Relaxed structures from a DFT study of an As vacancy near the interface of pseudomorphic In0.5Ga0.5As on InP(001)

They can include metastable forms and reference structures, such as a clean host or a free molecule. Learned potentials proposed many of the starting structures, and made any amorphous part.

A periodic cell (As55Ga24In72P40, net moment 1 μB), relaxed in HSE06:
191
Lattice="11.8138 0 0 0 11.8138 0 0 0 35.5036" pbc="T T T"
As 4.368 1.594 0.758
As 10.271 1.593 0.762
As 1.521 4.373 0.763
As 7.428 4.37 0.759
As 4.365 7.5 0.759
As 10.276 7.5 0.76
As 1.522 10.275 0.759
As 7.428 10.289 0.765
In 5.903 0.048 2.219
In 11.807 0.031 2.204
Ga 2.95 2.989 2.238
Ga 8.852 2.99 2.242
In 5.902 5.942 2.204
In 11.809 5.945 2.214
Ga 2.946 8.894 2.241
Ga 8.858 8.902 2.234
As 1.589 1.497 3.684
As 7.489 1.52 3.712
As 4.302 4.489 3.692
As 10.202 4.49 3.695
As 1.587 7.412 3.704
As 7.495 7.418 3.68
As 4.302 10.392 3.69
As 10.212 10.392 3.697
In 11.807 2.993 5.137
In 5.906 8.909 5.149
Ga 2.944 0.041 5.169
Ga 8.849 0.042 5.174
In 5.906 3.035 5.181
Ga 2.953 5.953 5.178
Ga 8.848 5.97 5.168
In 11.811 8.911 5.173
As 4.314 1.523 6.618
As 10.215 1.53 6.621
As 1.572 4.475 6.62
As 4.325 7.437 6.638
As 10.207 7.436 6.646
As 7.488 10.376 6.638
As 7.464 4.562 6.665
As 1.592 10.383 6.654
In 5.889 0.043 8.099
In 11.786 0.045 8.107
Ga 2.948 3.002 8.072
Ga 8.845 3.038 8.051
In 11.806 5.955 8.101
Ga 2.98 8.907 8.118
Ga 8.844 8.904 8.13
In 5.915 6.064 8.209
As 1.577 1.531 9.54
As 7.489 1.565 9.502
As 4.311 4.478 9.549
As 10.199 4.484 9.559
As 1.589 7.428 9.565
As 4.365 10.355 9.608
As 10.19 10.383 9.59
As 7.451 7.6 9.749
Ga 2.961 0.048 10.972
Ga 8.752 0.055 11.023
In 5.882 2.974 11.001
In 11.8 2.992 11.016
Ga 8.801 5.935 11.019
Ga 2.971 5.953 11.019
In 0.015 8.931 11.023
In 6.023 9.247 11.406
As 4.379 1.411 12.47
As 10.235 1.464 12.458
As 1.631 4.423 12.469
As 7.494 4.419 12.487
As 10.272 7.347 12.463
As 4.365 7.421 12.461
As 1.638 10.352 12.482
In 6.058 11.407 13.516
Ga 2.988 2.895 13.914
Ga 8.85 2.885 13.917
In 5.871 5.871 13.93
Ga 2.975 8.817 13.945
In 0.021 11.805 13.917
In 0.029 5.831 13.989
Ga 9.12 8.508 14.24
As 7.446 1.275 15.204
As 4.376 10.306 15.334
As 1.605 1.466 15.404
As 10.206 4.342 15.411
As 4.32 4.353 15.406
As 1.602 7.364 15.419
As 10.249 10.297 15.414
As 7.454 7.298 15.493
In 5.92 2.785 16.782
Ga 2.993 11.767 16.8
Ga 8.81 11.774 16.814
In 0.006 2.905 16.908
Ga 8.865 5.794 16.899
Ga 2.961 5.853 16.85
In 0.023 8.799 16.937
In 5.872 8.862 16.918
As 4.374 1.33 18.32
As 10.259 1.325 18.304
As 7.412 4.38 18.294
As 1.539 4.479 18.338
As 4.372 7.244 18.333
As 10.268 7.236 18.343
As 1.566 10.397 18.317
As 7.45 10.387 18.342
In 2.963 2.907 19.885
In 8.862 2.889 19.893
In 5.913 5.827 19.905
In 0.005 5.863 19.947
In 2.956 8.816 19.895
In 8.86 8.813 19.903
In 5.907 11.774 19.94
In 11.813 11.767 19.915
P 1.466 1.456 21.375
P 7.375 1.453 21.399
P 4.435 4.367 21.387
P 10.337 4.364 21.384
P 7.368 7.342 21.372
P 1.47 7.369 21.394
P 4.435 10.278 21.39
P 10.346 10.279 21.386
In 8.859 5.868 22.848
In 2.95 11.78 22.847
In 0.002 2.916 22.881
In 5.908 2.919 22.89
In 2.957 5.871 22.85
In 0.001 8.829 22.89
In 5.907 8.813 22.877
In 8.864 11.775 22.855
P 4.418 1.441 24.34
P 10.33 1.442 24.342
P 1.477 4.407 24.338
P 7.385 4.409 24.344
P 4.422 7.347 24.343
P 10.326 7.347 24.339
P 1.478 10.318 24.344
P 7.384 10.306 24.336
In 2.952 2.932 25.82
In 8.861 2.931 25.821
In 0 5.884 25.818
In 5.907 5.885 25.823
In 2.954 8.839 25.82
In 8.86 8.836 25.82
In 0 11.793 25.823
In 5.906 11.788 25.815
P 1.47 1.463 27.295
P 7.376 1.459 27.291
P 4.425 4.415 27.294
P 10.334 4.416 27.294
P 1.47 7.368 27.292
P 7.377 7.369 27.296
P 4.427 10.322 27.294
P 10.332 10.322 27.293
In 5.906 2.944 28.771
In 11.812 2.946 28.773
In 2.952 5.899 28.773
In 8.859 5.899 28.774
In 5.906 8.853 28.773
In 11.812 8.852 28.773
In 2.953 11.806 28.773
In 8.858 11.805 28.773
P 4.419 1.483 30.246
P 10.325 1.483 30.245
P 1.475 4.423 30.247
P 7.381 4.423 30.246
P 4.419 7.39 30.246
P 10.325 7.39 30.247
P 1.476 10.329 30.246
P 7.382 10.329 30.247
In 5.904 0.006 31.707
In 11.812 0.007 31.707
In 2.95 2.959 31.744
In 8.858 2.96 31.742
In 5.905 5.914 31.709
In 11.811 5.912 31.707
In 2.952 8.867 31.744
In 8.857 8.867 31.745
P 1.463 1.47 33.203
P 7.37 1.47 33.199
P 4.428 4.465 33.2
P 10.335 4.464 33.201
P 1.464 7.375 33.199
P 7.37 7.378 33.205
P 4.429 10.372 33.202
P 10.335 10.372 33.201
In 2.95 0.02 34.706
In 8.857 0.023 34.703
In 5.904 2.973 34.656
In 11.81 2.974 34.662
In 2.95 5.927 34.705
In 8.858 5.927 34.707
In 5.905 8.885 34.664
In 11.811 8.879 34.656

A periodic cell (As111Ga48In144P80, charge +3), relaxed in HSE06:
383
Lattice="11.8138 11.8138 0 -11.8138 11.8138 0 0 0 35.5036" pbc="T T T"
As -1.535 1.576 0.736
As 1.537 4.345 0.736
As -7.445 7.483 0.738
As -1.536 7.485 0.739
As 4.372 7.482 0.737
As 7.443 10.25 0.734
As -4.374 10.256 0.737
As 1.534 10.251 0.737
As -7.441 13.389 0.737
As -1.537 13.391 0.74
As 4.369 13.39 0.737
As -4.369 16.155 0.736
As 1.533 16.157 0.737
As 7.44 16.16 0.736
As -1.535 19.294 0.737
As 1.537 22.062 0.736
In 0.006 0.01 2.153
Ga -2.95 2.967 2.207
Ga 2.957 2.962 2.21
In -5.908 5.916 2.159
In 0.004 5.917 2.157
In 5.908 5.91 2.154
Ga -8.861 8.867 2.216
Ga -2.955 8.875 2.209
Ga 2.951 8.866 2.209
Ga 8.861 8.868 2.207
In -5.906 11.824 2.164
In 0 11.821 2.159
In 5.908 11.821 2.153
Ga -2.955 14.775 2.217
Ga 2.951 14.775 2.213
In -0.001 17.726 2.161
As -1.595 4.468 3.657
As 4.313 4.464 3.66
As -4.314 7.377 3.652
As 1.6 7.368 3.662
As -7.504 10.369 3.662
As -1.601 10.375 3.659
As 4.306 10.373 3.655
As 10.222 10.37 3.653
As -10.212 13.273 3.656
As -4.31 13.277 3.667
As 1.594 13.276 3.662
As 7.503 13.28 3.652
As -1.597 16.277 3.666
As 4.303 16.281 3.659
As -4.307 19.176 3.655
As 1.595 19.176 3.663
In 0.012 2.971 5.081
Ga -2.947 5.937 5.121
Ga 2.955 5.911 5.137
In -5.909 8.87 5.099
In -0.007 8.867 5.086
In 5.896 8.857 5.071
Ga -8.854 11.827 5.137
Ga -2.956 11.822 5.145
Ga 2.951 11.824 5.134
Ga 8.876 11.84 5.115
In -5.91 14.777 5.099
In -0.003 14.773 5.101
In 5.904 14.78 5.083
Ga -2.955 17.73 5.14
Ga 2.951 17.729 5.147
In -0.001 20.682 5.09
As 1.589 4.431 6.595
As -4.336 4.465 6.563
As -1.584 7.407 6.595
As 4.328 7.402 6.599
As -10.22 10.325 6.587
As -4.323 10.334 6.595
As 1.569 10.346 6.586
As 7.492 10.34 6.555
As -7.487 13.306 6.599
As -1.588 13.31 6.601
As 4.315 13.319 6.591
As 10.237 13.318 6.585
As -4.314 16.242 6.603
As 1.58 16.241 6.603
As -1.581 19.214 6.602
As 4.316 19.218 6.599
Ga -2.927 3.039 7.987
Ga 2.96 2.964 8.049
In 0.008 5.924 8.044
Ga 2.919 8.859 8.025
Ga 8.851 8.894 8.006
In -11.775 11.844 8.021
In 5.922 11.822 7.997
In -5.909 5.929 8.059
Ga -8.856 8.871 8.069
Ga -2.956 8.87 8.057
In -5.903 11.816 8.056
In -0.015 11.818 8.062
Ga -2.959 14.764 8.072
Ga 2.948 14.777 8.067
In -5.906 17.716 8.051
In 0 17.725 8.066
As 4.321 4.434 9.542
As -1.585 4.453 9.53
As -4.318 7.397 9.534
As 1.593 7.392 9.541
As -7.491 10.342 9.537
As -1.6 10.344 9.538
As 10.246 10.324 9.524
As 4.28 10.407 9.498
As -10.21 13.299 9.537
As -4.314 13.284 9.54
As 1.58 13.298 9.536
As 7.463 13.388 9.451
As -1.592 16.249 9.542
As 4.307 16.262 9.533
As 1.586 19.203 9.54
As -4.259 19.212 9.555
Ga 9.189 12.195 10.63
In 5.585 8.566 10.717
In 0.028 2.989 10.98
Ga -2.944 5.939 10.99
Ga 2.919 5.873 10.994
In -5.904 8.868 11.01
In -0.02 8.858 10.995
Ga -8.835 11.827 10.994
Ga -2.96 11.809 11.013
Ga 2.89 11.812 11.021
In -5.915 14.745 10.997
In -0.016 14.759 11.015
In 5.919 14.839 11.013
Ga -2.965 17.661 11.041
Ga 2.957 17.737 11.013
In 0.051 20.7 11.034
As 4.289 13.329 12.428
As 1.577 4.436 12.504
As -4.322 4.484 12.479
As 4.282 7.326 12.547
As -1.588 7.384 12.485
As -10.181 10.345 12.485
As -4.325 10.345 12.485
As 1.551 10.345 12.486
As -7.487 13.279 12.489
As -1.588 13.275 12.486
As 10.25 13.3 12.502
As -4.322 16.207 12.492
As 1.58 16.251 12.466
As -1.555 19.166 12.464
As 4.328 19.194 12.482
Ga -2.967 3.011 13.908
Ga -2.96 8.866 13.936
Ga 2.889 8.863 13.931
Ga -8.859 14.751 13.936
In -5.914 5.929 13.995
In -0.018 5.914 13.978
Ga -8.835 8.848 13.954
In -11.763 11.79 13.955
In -5.904 11.806 13.982
In -0.021 11.817 13.997
Ga -2.944 14.736 13.959
Ga 2.924 14.799 13.955
In -5.897 17.647 13.98
In 0.034 17.682 14.012
In 5.58 12.105 14.282
Ga -2.624 20.288 14.315
As -1.6 4.4 15.427
As 4.3 4.387 15.438
As -4.309 7.415 15.43
As 1.583 7.399 15.435
As -7.497 10.31 15.433
As -1.606 10.308 15.432
As 10.24 10.329 15.444
As -10.224 13.308 15.429
As -4.313 13.302 15.435
As 1.598 13.307 15.428
As 7.554 13.303 15.418
As -1.59 16.198 15.438
As 4.316 16.218 15.428
As 1.61 19.213 15.433
As 4.271 10.246 15.475
As -4.349 19.126 15.518
In -0.001 2.95 16.927
Ga -2.959 5.911 16.872
Ga 2.947 5.897 16.877
In -5.903 8.86 16.938
In -0.018 8.857 16.933
Ga -8.857 11.803 16.875
Ga -2.957 11.805 16.886
Ga 2.916 11.817 16.922
Ga 8.847 11.783 16.936
In -5.911 14.743 16.936
In 0.008 14.753 16.95
In 5.906 14.777 16.947
Ga 2.961 17.712 16.895
In 5.917 8.854 17
Ga -2.929 17.635 16.956
In 0.039 20.645 16.971
As -4.361 4.518 18.358
As 1.531 4.516 18.356
As -1.541 7.282 18.358
As 4.362 7.271 18.368
As -10.269 10.431 18.37
As -4.372 10.425 18.364
As 1.519 10.411 18.374
As 7.442 10.418 18.403
As -7.451 13.186 18.361
As -1.535 13.187 18.363
As 4.376 13.191 18.36
As 10.281 13.192 18.356
As -4.386 16.291 18.395
As 1.54 16.328 18.364
As -1.53 19.089 18.372
As 4.376 19.101 18.36
In -2.957 8.854 19.926
In 2.951 8.85 19.937
In -8.864 14.76 19.924
In 2.954 14.764 19.934
In 8.86 14.759 19.931
In 2.959 20.662 19.934
In -0.004 5.901 19.97
In -5.91 11.805 19.973
In -0.008 11.81 19.985
In 5.894 11.819 19.999
In -2.946 14.737 19.95
In -5.91 17.708 19.988
In 0.011 17.706 19.988
In 5.904 17.713 19.973
In -2.939 20.649 19.955
In -0.002 23.619 19.98
P 1.467 1.494 21.413
P -1.471 4.402 21.412
P -4.437 7.396 21.411
P 1.466 7.395 21.415
P 7.374 7.393 21.424
P -7.379 10.309 21.416
P -1.475 10.306 21.417
P 4.432 10.306 21.421
P -4.442 13.295 21.425
P 1.473 13.305 21.415
P 7.379 13.309 21.421
P -7.385 16.212 21.418
P -1.469 16.213 21.42
P 4.439 16.216 21.416
P 1.474 19.212 21.42
P -1.468 22.123 21.422
In -0.001 2.949 22.916
In -2.954 5.901 22.878
In 2.95 5.9 22.882
In -5.907 8.852 22.914
In -0.001 8.854 22.917
In 5.907 8.855 22.924
In -8.862 11.808 22.878
In -2.955 11.801 22.886
In 2.95 11.809 22.886
In 8.861 11.808 22.887
In -5.909 14.76 22.919
In 0.003 14.76 22.921
In 5.907 14.766 22.923
In -2.951 17.709 22.887
In 2.957 17.714 22.884
In 0.005 20.667 22.923
P -4.423 4.434 24.363
P 1.479 4.432 24.362
P -1.483 7.37 24.36
P 4.422 7.371 24.361
P -10.331 10.342 24.363
P -4.428 10.334 24.363
P 1.48 10.338 24.362
P 7.388 10.34 24.364
P -7.393 13.278 24.361
P -1.482 13.277 24.36
P 4.425 13.279 24.362
P 10.332 13.28 24.362
P -4.428 16.244 24.363
P 1.483 16.246 24.363
P -1.482 19.185 24.362
P 4.426 19.186 24.362
In -2.953 2.951 25.84
In 2.952 2.95 25.838
In -5.906 5.904 25.84
In -0.001 5.904 25.839
In -8.859 8.857 25.838
In -2.954 8.854 25.839
In 2.953 8.857 25.839
In -5.909 11.809 25.837
In -0.001 11.81 25.839
In 5.907 11.811 25.841
In -2.953 14.762 25.837
In 2.955 14.764 25.84
In -5.908 17.717 25.839
In 0.001 17.717 25.839
In -2.952 20.67 25.84
In 0 23.625 25.84
P 1.474 1.475 27.305
P -1.477 4.429 27.305
P 4.429 4.428 27.303
P -4.432 7.381 27.306
P 1.474 7.381 27.304
P 7.381 7.381 27.303
P -7.384 10.335 27.305
P -1.477 10.334 27.303
P 4.431 10.335 27.304
P 10.338 10.335 27.304
P -4.433 13.287 27.302
P 1.475 13.288 27.303
P 7.382 13.289 27.305
P -1.476 16.241 27.303
P 4.432 16.242 27.305
P 1.475 19.195 27.304
In 0 2.953 28.778
In -2.954 5.906 28.779
In 2.953 5.906 28.777
In -5.907 8.86 28.777
In -0.001 8.86 28.777
In 5.907 8.86 28.776
In -8.861 11.813 28.777
In -2.954 11.812 28.776
In 2.953 11.813 28.778
In 8.861 11.813 28.778
In -5.907 14.766 28.775
In 0 14.766 28.775
In 5.907 14.767 28.778
In -2.953 17.719 28.776
In 2.954 17.72 28.777
In 0.001 20.673 28.776
P -1.483 1.485 30.247
P -4.426 4.424 30.248
P 1.481 4.424 30.247
P -7.39 7.391 30.247
P -1.483 7.392 30.247
P 4.424 7.391 30.246
P -10.333 10.33 30.246
P -4.426 10.331 30.246
P 1.481 10.33 30.246
P 7.388 10.33 30.246
P -7.39 13.299 30.245
P -1.483 13.298 30.244
P 4.424 13.298 30.247
P -4.426 16.237 30.244
P 1.482 16.237 30.245
P -1.482 19.204 30.245
In 0.001 0.002 31.696
In -2.953 2.956 31.735
In 2.954 2.956 31.733
In -5.907 5.91 31.698
In 0 5.91 31.696
In 5.908 5.908 31.694
In -8.86 8.862 31.733
In -2.954 8.864 31.734
In 2.953 8.862 31.733
In 8.861 8.862 31.733
In -5.907 11.816 31.695
In 0 11.816 31.695
In 5.908 11.815 31.696
In -2.953 14.769 31.731
In 2.953 14.769 31.734
In 0.001 17.722 31.695
P -1.472 4.456 33.191
P 4.437 4.455 33.189
P -4.438 7.367 33.192
P 1.47 7.366 33.19
P -7.378 10.362 33.189
P -1.472 10.363 33.191
P 4.436 10.362 33.19
P 10.343 10.361 33.19
P -10.343 13.272 33.19
P -4.436 13.273 33.188
P 1.469 13.272 33.19
P 7.377 13.272 33.191
P -1.471 16.268 33.189
P 4.435 16.269 33.191
P -4.436 19.178 33.189
P 1.47 19.178 33.19
In 0.002 2.959 34.633
In -5.908 8.867 34.635
In -0.001 8.865 34.633
In 5.907 8.864 34.631
In -5.906 14.771 34.632
In -0.001 14.771 34.633
In 5.907 14.772 34.633
In 0.001 20.678 34.633
In -2.953 5.914 34.681
In 2.955 5.912 34.679
In -8.859 11.819 34.68
In -2.953 11.821 34.68
In 2.954 11.818 34.68
In 8.862 11.819 34.679
In -2.952 17.724 34.679
In 2.953 17.725 34.681

A periodic cell (As111Ga48In144P80, charge +2, net moment 1 μB), relaxed in HSE06:
383
Lattice="11.8138 11.8138 0 -11.8138 11.8138 0 0 0 35.5036" pbc="T T T"
As -1.536 1.58 0.742
As 1.538 4.351 0.743
As -7.448 7.489 0.746
As -1.534 7.49 0.745
As 4.372 7.488 0.741
As -4.374 10.265 0.748
As 1.534 10.257 0.742
As 7.44 10.255 0.741
As -7.442 13.394 0.743
As -1.539 13.397 0.747
As 4.367 13.396 0.743
As -4.372 16.162 0.742
As 1.53 16.164 0.745
As 7.439 16.165 0.743
As -1.538 19.299 0.743
As 1.533 22.068 0.743
In 0.003 0.015 2.167
Ga -2.95 2.971 2.217
Ga 2.959 2.969 2.22
In -5.909 5.922 2.169
In 0.008 5.926 2.17
In 5.908 5.919 2.166
Ga -8.866 8.873 2.226
Ga -2.95 8.882 2.22
Ga 2.954 8.874 2.218
Ga 8.857 8.872 2.218
In -5.906 11.836 2.179
In -0.001 11.827 2.168
In 5.906 11.828 2.164
Ga -2.957 14.783 2.228
Ga 2.949 14.781 2.222
In -0.007 17.732 2.174
As -1.593 4.473 3.663
As 4.315 4.471 3.67
As -4.312 7.384 3.659
As 1.605 7.377 3.673
As -7.505 10.375 3.669
As -1.595 10.381 3.672
As 4.307 10.38 3.665
As 10.216 10.375 3.663
As -10.211 13.28 3.663
As -4.314 13.294 3.683
As 1.591 13.282 3.67
As 7.502 13.285 3.663
As -1.604 16.286 3.678
As 4.302 16.288 3.667
As -4.31 19.185 3.667
As 1.588 19.186 3.674
In 0.015 2.979 5.095
Ga -2.945 5.943 5.132
In -5.909 8.876 5.109
In 0.007 8.881 5.109
In 5.902 8.873 5.093
Ga -8.854 11.833 5.148
Ga 2.95 11.831 5.149
Ga 8.868 11.839 5.134
In -5.903 14.804 5.13
In -0.007 14.78 5.111
In 5.903 14.786 5.096
In -0.01 20.689 5.111
Ga 2.963 5.923 5.153
Ga -2.957 11.831 5.154
Ga -2.962 17.738 5.162
Ga 2.946 17.736 5.155
As 1.594 4.44 6.603
As -4.333 4.47 6.571
As -1.578 7.413 6.601
As 4.334 7.416 6.613
As -10.224 10.335 6.597
As -4.321 10.34 6.602
As 7.492 10.349 6.584
As 1.59 10.35 6.614
As -7.485 13.314 6.605
As -1.594 13.32 6.608
As 4.313 13.327 6.599
As 10.238 13.322 6.591
As -4.33 16.284 6.645
As 1.574 16.251 6.608
As -1.595 19.226 6.621
As 4.315 19.223 6.605
In 0.033 0.037 8.041
Ga -2.928 3.036 8.002
In 5.899 11.821 8.025
Ga 2.97 2.977 8.061
In -5.91 5.931 8.066
In 0.016 5.935 8.058
In 5.912 5.976 8.125
Ga -8.861 8.874 8.077
Ga -2.952 8.875 8.066
Ga 2.957 8.87 8.072
Ga 8.83 8.884 8.056
In -5.902 11.824 8.064
In -0.017 11.824 8.064
Ga -2.964 14.783 8.079
Ga 2.94 14.783 8.073
In -0.01 17.731 8.075
As -1.579 4.457 9.532
As -4.314 7.397 9.538
As -7.489 10.344 9.539
As -1.594 10.346 9.544
As 10.243 10.333 9.535
As 4.312 10.393 9.548
As -10.203 13.308 9.54
As -4.313 13.293 9.545
As 1.565 13.312 9.535
As 7.459 13.391 9.456
As 4.306 16.265 9.534
As 1.581 19.207 9.547
As 4.329 4.448 9.551
As 1.601 7.403 9.55
As -1.605 16.264 9.553
As -4.315 19.303 9.647
Ga 9.147 12.17 10.667
In 0.037 2.999 10.988
Ga -2.945 5.931 10.997
Ga 2.957 5.916 11
In -5.902 8.868 11.012
In -0.007 8.87 11.01
Ga -8.833 11.83 10.998
Ga -2.957 11.814 11.014
Ga 2.909 11.835 11
In -5.907 14.761 11.006
In -0.021 14.774 11.02
In 5.898 14.822 11.021
Ga -2.984 17.703 11.027
Ga 2.953 17.734 11.015
In 0.042 20.704 11.041
In 5.832 8.946 11.098
As 4.316 13.287 12.44
As -4.319 4.464 12.476
As 1.598 4.455 12.496
As -1.585 7.383 12.482
As 4.317 7.373 12.527
As -10.177 10.346 12.485
As -4.321 10.345 12.485
As 1.581 10.346 12.485
As -7.483 13.284 12.488
As -1.585 13.276 12.489
As 10.257 13.306 12.495
As -4.319 16.228 12.495
As 1.599 16.235 12.473
As -1.551 19.162 12.47
As 4.331 19.189 12.481
Ga 2.907 8.836 13.947
Ga -2.957 8.86 13.935
In 5.815 11.737 13.909
In -11.773 11.785 13.948
Ga -8.862 14.755 13.934
Ga 2.958 14.76 13.95
Ga 8.83 14.784 13.919
In -5.907 5.915 13.986
In -0.022 5.899 13.972
Ga -8.833 8.845 13.95
In -5.902 11.807 13.979
In -0.008 11.804 13.982
Ga -2.946 14.744 13.95
In -5.919 17.666 13.971
In 0.04 17.675 14.005
Ga -2.671 20.316 14.274
As 7.501 13.208 15.322
As -1.612 4.385 15.417
As 4.299 4.385 15.436
As -4.307 7.405 15.425
As 1.569 7.385 15.435
As -7.494 10.307 15.43
As -1.6 10.305 15.426
As 4.3 10.253 15.428
As 10.236 10.32 15.432
As -10.228 13.304 15.421
As -4.31 13.302 15.431
As 1.606 13.295 15.42
As -1.585 16.195 15.435
As 4.323 16.205 15.418
As 1.617 19.204 15.429
As -4.352 19.121 15.512
In -0.011 2.942 16.919
Ga -2.965 5.891 16.866
Ga 2.939 5.89 16.871
In -0.019 8.848 16.93
In -5.901 8.851 16.929
Ga -8.861 11.801 16.866
Ga -2.953 11.801 16.877
Ga 2.954 11.804 16.875
Ga 8.829 11.791 16.888
In -5.911 14.743 16.928
In 0.015 14.741 16.935
In 5.91 14.699 16.87
Ga -2.93 17.638 16.94
Ga 2.97 17.699 16.884
In 5.897 8.852 16.973
In 0.033 20.639 16.95
As -4.381 4.472 18.314
As 1.539 10.406 18.346
As 4.38 13.176 18.346
As 10.266 13.179 18.338
As 1.525 4.505 18.351
As -1.548 7.27 18.352
As 4.36 7.264 18.361
As -10.274 10.423 18.359
As -4.37 10.419 18.357
As 7.442 10.409 18.376
As -7.452 13.182 18.354
As -1.529 13.179 18.355
As -4.382 16.288 18.389
As 1.543 16.32 18.355
As -1.529 19.086 18.365
As 4.378 19.093 18.354
In -2.957 8.845 19.917
In 2.949 8.844 19.924
In -2.944 14.73 19.938
In -8.868 14.752 19.915
In 2.962 14.752 19.915
In 8.853 14.753 19.91
In 5.912 17.684 19.942
In -2.947 20.65 19.936
In 2.958 20.656 19.919
In -0.008 5.894 19.96
In -5.91 11.798 19.963
In 0.007 11.795 19.963
In 5.901 11.804 19.979
In -5.912 17.704 19.977
In 0.013 17.7 19.974
In -0.012 23.612 19.961
P 1.46 1.484 21.403
P -1.477 4.392 21.401
P -4.441 7.378 21.394
P 1.464 7.389 21.408
P 7.374 7.388 21.416
P -7.38 10.302 21.408
P -1.469 10.299 21.404
P 4.433 10.3 21.412
P -4.441 13.288 21.417
P 1.477 13.296 21.404
P 7.378 13.301 21.41
P -7.386 16.205 21.411
P -1.468 16.207 21.412
P 4.44 16.207 21.406
P 1.475 19.206 21.413
P -1.472 22.117 21.414
In -0.006 2.942 22.905
In -2.957 5.893 22.866
In 2.949 5.894 22.872
In -5.906 8.839 22.899
In -0.002 8.848 22.909
In 5.905 8.849 22.914
In -8.865 11.802 22.866
In -2.951 11.794 22.873
In 2.953 11.802 22.876
In 8.858 11.803 22.876
In -5.909 14.753 22.91
In 0.007 14.751 22.907
In 5.907 14.757 22.912
In -2.951 17.704 22.876
In 2.959 17.706 22.87
In 0.003 20.661 22.912
P -4.426 4.429 24.357
P 1.476 4.426 24.354
P -1.486 7.364 24.353
P 4.42 7.365 24.357
P -10.333 10.336 24.357
P -4.428 10.326 24.352
P 1.479 10.333 24.357
P 7.386 10.335 24.359
P -7.395 13.272 24.354
P -1.481 13.271 24.353
P 4.424 13.274 24.358
P 10.329 13.275 24.357
P -4.428 16.24 24.356
P 1.484 16.24 24.355
P -1.483 19.181 24.357
P 4.425 19.179 24.355
In -0.003 5.899 25.832
In -2.954 8.85 25.832
In 2.952 8.853 25.834
In -5.907 11.802 25.827
In 0 11.806 25.834
In 5.907 11.808 25.836
In -8.863 14.759 25.83
In -2.952 14.757 25.83
In 2.955 14.76 25.834
In 8.86 14.761 25.834
In -5.908 17.712 25.833
In 0.002 17.712 25.832
In 5.907 17.714 25.834
In -2.953 20.667 25.833
In 2.955 20.666 25.83
In 0 23.621 25.833
P 1.473 1.472 27.302
P -1.478 4.426 27.303
P -4.433 7.378 27.303
P 1.472 7.378 27.301
P 7.38 7.379 27.3
P -7.384 10.332 27.3
P -1.478 10.331 27.3
P 4.429 10.332 27.302
P -4.434 13.283 27.296
P 1.474 13.285 27.301
P 7.38 13.287 27.304
P -7.386 16.238 27.299
P -1.477 16.238 27.298
P 4.431 16.24 27.303
P 1.475 19.193 27.3
P -1.477 22.147 27.302
In 0 2.951 28.776
In -2.954 5.905 28.778
In 2.952 5.904 28.774
In -5.907 8.858 28.775
In -0.001 8.858 28.775
In 5.907 8.858 28.774
In -8.86 11.811 28.774
In -2.954 11.811 28.773
In 2.953 11.812 28.776
In 8.861 11.812 28.776
In -5.907 14.763 28.771
In 0 14.765 28.773
In 5.907 14.767 28.777
In -2.953 17.718 28.772
In 2.954 17.719 28.775
In 0.001 20.672 28.774
P -1.484 1.485 30.248
P 1.48 4.423 30.247
P -7.391 7.392 30.247
P -1.484 7.392 30.248
P 4.423 7.391 30.244
P -4.427 10.33 30.246
P 1.479 10.33 30.246
P 7.387 10.331 30.246
P -7.39 13.298 30.245
P -1.484 13.298 30.244
P 4.423 13.299 30.247
P -4.427 16.236 30.242
P 1.48 16.237 30.245
P -1.484 19.205 30.244
P 1.481 22.144 30.246
P -4.427 4.425 30.25
In 0.001 0.003 31.699
In -2.953 2.957 31.738
In 2.954 2.956 31.735
In -5.907 5.913 31.702
In 0.001 5.91 31.699
In 5.907 5.909 31.695
In -8.86 8.864 31.736
In -2.954 8.865 31.737
In 2.954 8.864 31.734
In 8.861 8.863 31.734
In -5.907 11.817 31.698
In -0.001 11.817 31.698
In 5.907 11.817 31.698
In -2.954 14.77 31.733
In 2.952 14.772 31.736
In -0.001 17.724 31.697
P -1.471 4.458 33.195
P 4.436 4.457 33.191
P -4.439 7.371 33.198
P 1.471 7.368 33.192
P -7.379 10.364 33.194
P -1.473 10.366 33.194
P 4.434 10.364 33.192
P 10.341 10.363 33.192
P -10.343 13.275 33.194
P -4.437 13.275 33.191
P 1.467 13.276 33.193
P 7.376 13.275 33.194
P -1.473 16.271 33.191
P 4.433 16.272 33.194
P -4.438 19.181 33.19
P 1.468 19.181 33.193
In 0.003 2.963 34.641
In -5.907 8.873 34.646
In 0.002 8.869 34.638
In 5.907 8.868 34.636
In -5.905 14.775 34.638
In -0.003 14.776 34.641
In 5.906 14.777 34.639
In -0.001 20.681 34.639
In -2.951 5.918 34.689
In 2.956 5.915 34.684
In -8.859 11.822 34.688
In -2.953 11.826 34.687
In 2.954 11.823 34.685
In 8.861 11.822 34.685
In -2.953 17.729 34.684
In 2.951 17.73 34.688
